- amorphous Ga2O3 (a-Ga2O3), Ga atom (bonded to 4 O; to 5 O without the defect; 2.28 Å from the defect) at an O vacancy holding two H (charge +2; as one H on metal and a hydroxyl; the missing O was bonded to 3 Ga; nearest metals Ga at 1.8 Å, Ga at 1.9 Å, Ga at 2.3 Å, Ga at 3.0 Å and Ga at 3.7 Å): r²SCAN (remark: not checked against measurements; a learned potential made the glass; without the cell's charged background, about 0.2 eV higher per unit of positive charge; with the core hole its sign may differ) Ga 1s binding energy shift without final-state effects, relative to the Ga average in the defect-free film 0.55 eV, Ga 1s binding energy shift without final-state effects, relative to the same atom in the absence of the defect 0.69 eV